{"formula": "TiTaC2", "sg": "R-3m", "xc": "LDA (VWN)", "density of states within about 0.2 eV of the Fermi level [states/eV per atom]": 0.308, "mean Fermi velocity [10⁵ m/s]": 6.524}